Computed values

m-Hf0.5Zr0.5O2 (110) slab in vacuum (P21/c, 8 cation layers), cations ordered in alternating Hf and Zr planes, 1 HF per surface, in-plane cell area 38 Å²; r2SCAN+rVV10 (remark: not checked against measurements; sensitive to the arrangement of H); change from the bulk in the spacing between cation layers 7 and 8 (counted from the face with the higher vacuum level) -7.5 %